compound & space group & system & theory & remark & result & experiment \\
\hline
AuCd5Ga4 & R-3m & - & PET-MAD-S 1.6 (machine-learned potential) & - & elastic constant C44 9.64 GPa; Poisson's ratio (Hill average) 0.433; longitudinal speed of sound in a polycrystal 2.842 km/s; transverse speed of sound in a polycrystal 0.975 km/s; elastic Debye temperature 122.0 K & - \\
Hf5RhRu4 & P4/mmm & - & MACE-MPA-0 (machine-learned potential) & - & elastic constant C44 67.16 GPa; Poisson's ratio (Hill average) 0.325; longitudinal speed of sound in a polycrystal 4.573 km/s; transverse speed of sound in a polycrystal 2.330 km/s; elastic Debye temperature 301.4 K & - \\
Cd2Ta3 & I4/mmm & - & MACE-MPA-0 (machine-learned potential) & doubtful: it relaxed to a cell whose proportions differ from the given one's by over 8% & elastic constant C44 57.74 GPa; Poisson's ratio (Hill average) 0.364; longitudinal speed of sound in a polycrystal 3.215 km/s; transverse speed of sound in a polycrystal 1.488 km/s; elastic Debye temperature 185.9 K & - \\
HfMo7 & P4/mmm & - & MACE-MPA-0 (machine-learned potential) & - & elastic constant C44 83.05 GPa; Poisson's ratio (Hill average) 0.338; longitudinal speed of sound in a polycrystal 6.306 km/s; transverse speed of sound in a polycrystal 3.120 km/s; elastic Debye temperature 411.5 K & - \\
Ga2WZn & I-4m2 & - & PBEsol & doubtful: differences from other cells or methods may come from unequal k-meshes, smearings or other settings & elastic constant C44 96.33 GPa & - \\
Ir2TiYZr & I-4m2 & - & PET-OMAD-S (machine-learned potential) & - & elastic constant C44 21.45 GPa; Poisson's ratio (Hill average) 0.401; longitudinal speed of sound in a polycrystal 4.210 km/s; transverse speed of sound in a polycrystal 1.710 km/s; elastic Debye temperature 211.7 K & - \\
CdSSe4Zn4 & I-4m2 & - & PET-OMat-S (machine-learned potential) & - & elastic constant C44 33.25 GPa; Poisson's ratio (Hill average) 0.304; longitudinal speed of sound in a polycrystal 4.203 km/s; transverse speed of sound in a polycrystal 2.229 km/s; elastic Debye temperature 256.9 K & - \\
IrNi2Sc4Zn & R-3m & - & MACE-MPA-0 (machine-learned potential) & - & elastic constant C44 48.20 GPa; Poisson's ratio (Hill average) 0.305; longitudinal speed of sound in a polycrystal 5.002 km/s; transverse speed of sound in a polycrystal 2.648 km/s; elastic Debye temperature 343.3 K & - \\
BiS3Y4 & I4/mmm & - & PET-OMat-S (machine-learned potential) & - & elastic constant C44 19.12 GPa; Poisson's ratio (Hill average) 0.301; longitudinal speed of sound in a polycrystal 4.672 km/s; transverse speed of sound in a polycrystal 2.494 km/s; elastic Debye temperature 287.5 K & - \\
Ag2CuFeO8P2 & P-4 & on the lattice of Ag2FeCuAs2O8 & PBEsol & - & elastic constant C44 26.04 GPa; largest spin moment on one atom 3.564 μB; Poisson's ratio (Hill average) 0.284; longitudinal speed of sound in a polycrystal 4.140 km/s; transverse speed of sound in a polycrystal 2.274 km/s; elastic Debye temperature 315.2 K & - \\
rhombohedral NiLa2MnO6 & R-3 & - & PBEsol & - & elastic constant C44 72.29 GPa; largest spin moment on one atom 2.646 μB; Poisson's ratio (Hill average) 0.352; longitudinal speed of sound in a polycrystal 6.096 km/s; transverse speed of sound in a polycrystal 2.915 km/s; elastic Debye temperature 435.5 K & NiLa2MnO6 (double perovskite): ordered moment 3 μB (ceramic, for Mn, neutron diffraction) \\
Cd6HgTe7 & I-4m2 & - & MACE-MPA-0 (machine-learned potential) & - & elastic constant C44 17.82 GPa; Poisson's ratio (Hill average) 0.338; longitudinal speed of sound in a polycrystal 2.956 km/s; transverse speed of sound in a polycrystal 1.462 km/s; elastic Debye temperature 146.8 K & - \\
SnP2O6F2 & P-3 & - & SevenNet-0+D3(BJ) (machine-learned potential) & - & elastic constant C44 11.04 GPa; Poisson's ratio (Hill average) 0.152 & - \\
O4WY & I41/a & - & PET-MAD-S 1.6 (machine-learned potential) & - & elastic constant C44 51.10 GPa; Poisson's ratio (Hill average) 0.404; longitudinal speed of sound in a polycrystal 5.116 km/s; transverse speed of sound in a polycrystal 2.056 km/s; elastic Debye temperature 298.3 K & - \\
Cu4Nb2Ti3 & P-3m1 & on the lattice of Nb2Ti3Mo4 & SevenNet-l3i5 (machine-learned potential) & - & elastic constant C44 21.13 GPa; Poisson's ratio (Hill average) 0.387; longitudinal speed of sound in a polycrystal 4.210 km/s; transverse speed of sound in a polycrystal 1.808 km/s; elastic Debye temperature 238.0 K & - \\
HfPdPb & F-43m & - & r²SCAN & - & elastic constant C44 61.80 GPa; Poisson's ratio (Hill average) 0.311; longitudinal speed of sound in a polycrystal 3.965 km/s; transverse speed of sound in a polycrystal 2.076 km/s; elastic Debye temperature 247.0 K & - \\
CFeGaSc2 & P4/mmm & - & PET-OMat-S (machine-learned potential) & - & elastic constant C44 64.53 GPa; Poisson's ratio (Hill average) 0.246; longitudinal speed of sound in a polycrystal 6.682 km/s; transverse speed of sound in a polycrystal 3.879 km/s; elastic Debye temperature 518.3 K & - \\
Ag2MnO6Te & R3 & - & SevenNet-0+D3(BJ) (machine-learned potential) & - & elastic constant C44 3.30 GPa; Poisson's ratio (Hill average) 0.425 & - \\
Rh3W & P63/mmc & - & PET-MAD-S 1.6 (machine-learned potential) & - & elastic constant C44 110.0 GPa; Poisson's ratio (Hill average) 0.283; longitudinal speed of sound in a polycrystal 5.333 km/s; transverse speed of sound in a polycrystal 2.935 km/s; elastic Debye temperature 403.0 K & - \\
Ga4As3Sb & P-4m2 & on the lattice of In4As3Sb & PET-OMAD-S (machine-learned potential) & - & elastic constant C44 29.29 GPa; Poisson's ratio (Hill average) 0.015; longitudinal speed of sound in a polycrystal 3.475 km/s; transverse speed of sound in a polycrystal 2.439 km/s; elastic Debye temperature 254.3 K & - \\
half-Heusler HfPbPt & F-43m & - & LDA & - & elastic constant C44 68.28 GPa; Poisson's ratio (Hill average) 0.321; longitudinal speed of sound in a polycrystal 3.911 km/s; transverse speed of sound in a polycrystal 2.006 km/s; elastic Debye temperature 241.6 K & - \\
As2Ba3Bi & P-62m & - & PET-OMat-S+D3(BJ) (machine-learned potential) & - & elastic constant C44 13.10 GPa; Poisson's ratio (Hill average) 0.307; longitudinal speed of sound in a polycrystal 2.983 km/s; transverse speed of sound in a polycrystal 1.575 km/s; elastic Debye temperature 155.1 K & - \\
AsAu3H3La3Sb2 & R3 & - & PET-MAD-S 1.6 (machine-learned potential) & - & elastic constant C44 36.37 GPa; Poisson's ratio (Hill average) 0.318; longitudinal speed of sound in a polycrystal 3.466 km/s; transverse speed of sound in a polycrystal 1.790 km/s; elastic Debye temperature 218.9 K & - \\
AlCoFe3Zr & R3m & - & PET-OMat-S (machine-learned potential) & not the ground state & elastic constant C44 67.85 GPa; highest zone-centre vibration of the computed cell 349.4 cm⁻¹; Poisson's ratio (Hill average) 0.225; longitudinal speed of sound in a polycrystal 5.331 km/s; transverse speed of sound in a polycrystal 3.177 km/s; elastic Debye temperature 443.0 K & - \\
GaIn3Se3Te & R3m & - & PET-OMat-S+D3(BJ) (machine-learned potential) & - & elastic constant C44 10.11 GPa; Poisson's ratio (Hill average) 0.267 & - \\
GaPd & Pm-3m & - & HSE06 & - & elastic constant C44 41.02 GPa; Poisson's ratio (Hill average) 0.401; longitudinal speed of sound in a polycrystal 4.313 km/s; transverse speed of sound in a polycrystal 1.752 km/s; elastic Debye temperature 241.1 K & - \\
N4Zr5 & I4/m & - & MACE-MPA-0 (machine-learned potential) & - & elastic constant C44 107.5 GPa; Poisson's ratio (Hill average) 0.259; longitudinal speed of sound in a polycrystal 7.079 km/s; transverse speed of sound in a polycrystal 4.036 km/s; elastic Debye temperature 559.3 K & - \\
CrAs2 & P63/mmc & - & PBEsol & - & elastic constant C44 61.36 GPa; Poisson's ratio (Hill average) 0.313; longitudinal speed of sound in a polycrystal 5.100 km/s; transverse speed of sound in a polycrystal 2.660 km/s; elastic Debye temperature 346.3 K & - \\
AlLiSe4Ti & I-4 & - & SevenNet-l3i5+D3(BJ) (machine-learned potential) & - & elastic constant C44 17.51 GPa; Poisson's ratio (Hill average) 0.327; longitudinal speed of sound in a polycrystal 3.382 km/s; transverse speed of sound in a polycrystal 1.716 km/s; elastic Debye temperature 197.1 K & - \\
BaFScSn & P4/nmm & - & SevenNet-0 (machine-learned potential) & doubtful: it relaxed to a cell whose proportions differ from the given one's by over 8% & elastic constant C44 25.04 GPa; Poisson's ratio (Hill average) 0.358; longitudinal speed of sound in a polycrystal 3.995 km/s; transverse speed of sound in a polycrystal 1.880 km/s; elastic Debye temperature 208.5 K & - \\
CrH6La & R-3m & - & MACE-MPA-0 (machine-learned potential) & not the ground state & elastic constant C44 15.95 GPa; Poisson's ratio (Hill average) 0.289; longitudinal speed of sound in a polycrystal 4.551 km/s; transverse speed of sound in a polycrystal 2.478 km/s; elastic Debye temperature 391.1 K & - \\
Rh4YZnZr2 & R-3m & - & PET-MAD-S 1.6 (machine-learned potential) & - & elastic constant C44 18.85 GPa; Poisson's ratio (Hill average) 0.432; longitudinal speed of sound in a polycrystal 4.355 km/s; transverse speed of sound in a polycrystal 1.504 km/s; elastic Debye temperature 197.8 K & - \\